Computed values

When F₄KMnNa [I4mm, #107] is calculated with PBEsol, the ΔE_f is -2.45 eV per atom.

When Hg₃Sn [C2/m, #12] is calculated with PBE (remark: doubtful: it includes the strain energy of another functional's geometry), the ΔE_f is 0.05 eV per atom.

We ran PBEsol on SrSc2TiO6 [Pmc21] and found that its ΔE_f is -3.22 eV per atom.

We ran MACE-MPA-0 (machine-learned potential) on AsAuO₇P₂ [C2, #5] and found that its ΔE_f is -1.61 eV per atom.

We ran PBEsol on Cd2In3GaO8 [R-3m] and found that its ΔE_f is -1.57 eV per atom.

We ran MACE-MPA-0 (machine-learned potential) on GeO₃Sn [Cm, #8] and found that its ΔE_f is -1.52 eV per atom.

We ran PBEsol on Hg₄SSeTe₂ [Cm, #8] and found that its ΔE_f is -0.14 eV per atom.

When Cu3Au-type Pt₃Zn is calculated with PBE, the ΔE_f is -0.35 eV per atom.

We ran PBE+D3(BJ) on BiSbTe₃ [C2/m, #12] (C2/m configuration, 67% heteroatomic pairs) and found that its ΔE_f is -0.17 eV per atom.

We ran PET-OMat-S (machine-learned potential) on Ag₃Cu₂NiSn₂ [Pm, #6] and found that its ΔE_f is 0.04 eV per atom.

When Ga2SbI [P-6m2] is calculated with LDA, the ΔE_f is -0.10 eV per atom.

We ran PBE+D3(BJ) on CaGe₂ [P3̄m1, #164] (remark: doubtful: it includes the strain energy of another functional's geometry) and found that its ΔE_f is -0.52 eV per atom.